[RPBE] Cl substituting for Si at the (113) twin boundary in C54 TiSi2, 1.4 solute atoms per nm², with a the shortest axis and c the longest (remark: not checked against measurements): segregation energy from the same sort of site in bulk TiSi2 (negative if bound) at the most stable site = -0.90 eV